{"compound": "amorphous InGaZnO4 of low density (4.75 g/cm³)", "system": "O atom (bonded to 2 In and 1 Ga at 1.83 to 2.25 Å), defect-free, quenched sample 5", "method": "HSE06 on r2SCAN geometries", "remark": "such values missed their lab check; a learned potential made the glass", "C_Q (e²qQ/h) of ¹⁷O [MHz]": -3.69}
{"compound": "Ga-Zn-O in the amorphous phase (Ga:Zn at. ratio 5:1)", "system": "O atom (bonded to 3 Ga; 3.31 Å from the defect) at an O vacancy (charge +2; the missing O was bonded to 2 Ga and 2 Zn; nearest metals Ga at 2.2 Å, Ga at 2.4 Å, Zn at 2.5 Å, Zn at 2.7 Å and Ga at 3.0 Å)", "method": "LAK on r2SCAN geometries", "remark": "such values missed their lab check; a learned potential made the glass; includes a lasting rearrangement of the glass", "C_Q (e²qQ/h) of ¹⁷O [MHz]": 5.44}
{"compound": "amorphous mixed oxide of indium, gallium and zinc in the atomic proportions 2:1:2", "system": "O atom (bonded to 1 In, 1 Ga and 2 Zn at 1.87 to 2.15 Å), sample 4, generated by quenching, no defect introduced", "method": "r2SCAN with semicore states", "remark": "such values missed their lab check; a learned potential made the glass", "C_Q (e²qQ/h) of ¹⁷O [MHz]": -1.53}
{"compound": "amorphous In-Ga-Zn oxide (In:Ga:Zn = 3:1:2)", "system": "O atom (bonded to 3 In and 1 Zn; 2.59 Å from the defect) at an O vacancy holding one H (charge +1; as H on metal; the missing O was bonded to 3 In; nearest metals In at 2.0 Å, In at 2.3 Å, In at 2.5 Å, Zn at 3.6 Å and In at 3.7 Å)", "method": "HSE06 on r2SCAN geometries", "remark": "such values missed their lab check; a learned potential made the glass", "C_Q (e²qQ/h) of ¹⁷O [MHz]": -2.49}
{"compound": "amorphous mixed oxide of indium, gallium and zinc in the atomic proportions 4:2:3", "system": "O atom (bonded to 1 In, 1 Ga and 2 Zn; 3.12 Å from the defect) at interstitial H (charge +1; as a hydroxyl; nearest metals Zn at 2.3 Å, In at 2.4 Å, Ga at 2.5 Å, Zn at 2.7 Å and In at 3.0 Å)", "method": "LAK on r2SCAN geometries", "remark": "such values missed their lab check; a learned potential made the glass; includes a lasting rearrangement of the glass", "C_Q (e²qQ/h) of ¹⁷O [MHz]": 2.57}
{"compound": "amorphous In-Ga-Zn oxide (In:Ga:Zn = 1:3:2)", "system": "O atom (bonded to 2 In and 1 Ga at 1.84 to 2.19 Å), defect-free, quenched sample 1", "method": "r2SCAN with semicore states", "remark": "such values missed their lab check; a learned potential made the glass", "C_Q (e²qQ/h) of ¹⁷O [MHz]": 3.75}
{"compound": "amorphous mixed oxide of indium, gallium and zinc in the atomic proportions 2:1:1", "system": "O atom (bonded to 1 In and 1 Ga; to 1 In and 2 Ga without the defect; 1.69 Å from the defect) at an O vacancy holding two H (charge +2; as one H on metal and a hydroxyl; the missing O was bonded to 2 Ga and 1 Zn; nearest metals Ga at 1.8 Å, Ga at 1.9 Å, Zn at 2.1 Å, Ga at 2.5 Å and Ga at 3.7 Å)", "method": "r2SCAN", "remark": "such values missed their lab check; a learned potential made the glass", "C_Q (e²qQ/h) of ¹⁷O [MHz]": -4.70, "η (EFG)": 0.48}
{"compound": "amorphous Ga₂O₃ (a-Ga₂O₃)", "system": "O atom (bonded to 3 Ga; 2.62 Å from the defect) at interstitial H (charge -1; as H on metal; nearest metals Ga at 1.6 Å, Ga at 2.4 Å, Ga at 2.6 Å, Ga at 2.9 Å and Ga at 2.9 Å)", "method": "HSE06 on r2SCAN geometries", "remark": "such values missed their lab check; a learned potential made the glass; the structure isn't a minimum in HSE06; usually not the lowest form at this charge", "C_Q (e²qQ/h) of ¹⁷O [MHz]": 5.48}
{"compound": "amorphous In-Ga-Zn oxide (In:Ga:Zn = 2:1:3)", "system": "O atom (bonded to 1 In and 3 Zn; 2.67 Å from the defect) at an O vacancy holding one H (charge +1; as H on metal; the missing O was bonded to 2 In and 2 Zn; nearest metals In at 1.9 Å, Zn at 1.9 Å, In at 2.4 Å, Zn at 2.4 Å and Zn at 3.7 Å)", "method": "r2SCAN", "remark": "such values missed their lab check; a learned potential made the glass", "C_Q (e²qQ/h) of ¹⁷O [MHz]": -1.79, "η (EFG)": 0.32}
{"compound": "amorphous mixed oxide of indium, gallium and zinc in the atomic proportions 1:4:1", "system": "O atom (bonded to 2 Ga and 2 Zn at 1.88 to 2.07 Å), sample 2, generated by quenching, no defect introduced", "method": "HSE06 on r2SCAN geometries", "remark": "such values missed their lab check; a learned potential made the glass", "C_Q (e²qQ/h) of ¹⁷O [MHz]": -3.06}
{"compound": "amorphous mixed oxide of indium, gallium and zinc in the atomic proportions 5:1:6", "system": "O atom (bonded to 2 In and 2 Zn; 2.86 Å from the defect) at an O vacancy (charge +2; the missing O was bonded to 4 In; nearest metals In at 1.7 Å, In at 2.1 Å, In at 2.3 Å, In at 2.5 Å and Zn at 3.2 Å)", "method": "r2SCAN", "remark": "such values missed their lab check; a learned potential made the glass; includes a lasting rearrangement of the glass", "C_Q (e²qQ/h) of ¹⁷O [MHz]": 2.03, "η (EFG)": 0.86}
{"compound": "amorphous mixed oxide of indium, gallium and zinc in the atomic proportions 1:2:1", "system": "O atom (bonded to 2 Ga and 2 Zn; 2.49 Å from the defect) at an O vacancy holding one H (charge -1; as H on metal; the missing O was bonded to 1 In, 1 Ga and 1 Zn; nearest metals Ga at 1.7 Å, In at 2.1 Å, Zn at 2.5 Å, Ga at 2.9 Å and Ga at 3.1 Å)", "method": "LAK on r2SCAN geometries", "remark": "such values missed their lab check; a learned potential made the glass; it may ionize in a larger cell; metals trap two of the electrons, and in HSE06 such forms are almost never as stable as charge +1", "C_Q (e²qQ/h) of ¹⁷O [MHz]": -2.51}
{"compound": "amorphous In-Ga oxide (In:Ga = 1:1)", "system": "O atom (bonded to 3 In at 2.07 to 2.08 Å), defect-free, quenched sample 2", "method": "LAK on r2SCAN geometries", "remark": "such values missed their lab check; a learned potential made the glass", "C_Q (e²qQ/h) of ¹⁷O [MHz]": 4.96}
{"compound": "In-Zn-O in the amorphous phase (In:Zn at. ratio 1:1)", "system": "O atom (bonded to 1 In and 3 Zn; 3.57 Å from the defect) at interstitial H (charge -1; as H on metal; nearest metals In at 1.8 Å, Zn at 1.9 Å, In at 2.5 Å, In at 2.8 Å and Zn at 2.8 Å)", "method": "HSE06 on r2SCAN geometries", "remark": "such values missed their lab check; a learned potential made the glass; usually not the lowest form at this charge", "C_Q (e²qQ/h) of ¹⁷O [MHz]": -2.51}
{"compound": "amorphous In-Ga-Zn oxide (In:Ga:Zn = 2:2:1)", "system": "O atom (bonded to 2 In and 1 Ga; to 2 In, 1 Ga and 1 Zn without the defect; 2.05 Å from the defect) at interstitial H (charge +1; as a hydroxyl; nearest metals Ga at 2.4 Å, In at 2.5 Å, Zn at 2.8 Å, Ga at 2.9 Å and In at 3.4 Å)", "method": "r2SCAN", "remark": "such values missed their lab check; a learned potential made the glass", "C_Q (e²qQ/h) of ¹⁷O [MHz]": 4.33, "η (EFG)": 0.79}
{"compound": "amorphous In-Ga-Zn oxide (In:Ga:Zn = 1:1:2)", "system": "O atom (bonded to 2 Ga and 1 Zn at 1.81 to 2.03 Å), defect-free, quenched sample 1", "method": "LAK on r2SCAN geometries", "remark": "such values missed their lab check; a learned potential made the glass", "C_Q (e²qQ/h) of ¹⁷O [MHz]": 5.08}
{"compound": "amorphous mixed oxide of indium, gallium and zinc in the atomic proportions 5:1:3", "system": "O atom (bonded to 3 In and 1 Ga; to 2 In and 1 Ga without the defect; 1.91 Å from the defect) at interstitial H (charge -1; as a hydroxyl; nearest metals In at 2.4 Å, In at 2.6 Å, In at 2.6 Å, Ga at 2.7 Å and In at 3.0 Å)", "method": "HSE06 on r2SCAN geometries", "remark": "such values missed their lab check; a learned potential made the glass; the structure isn't a minimum in HSE06; it may ionize in a larger cell; metals trap two of the electrons, and in HSE06 such forms are almost never as stable as charge +1", "C_Q (e²qQ/h) of ¹⁷O [MHz]": 4.81}
{"compound": "amorphous In-Ga-Zn oxide (In:Ga:Zn = 1:3:6)", "system": "O atom (bonded to 1 In, 1 Ga and 1 Zn; 3.11 Å from the defect) at an O vacancy holding one H (charge +1; as H on metal; the missing O was bonded to 2 In, 1 Ga and 1 Zn; nearest metals In at 1.8 Å, Zn at 2.2 Å, Ga at 2.2 Å, In at 2.5 Å and Zn at 3.4 Å)", "method": "LAK on r2SCAN geometries", "remark": "such values missed their lab check; a learned potential made the glass; includes a lasting rearrangement of the glass", "C_Q (e²qQ/h) of ¹⁷O [MHz]": 4.18}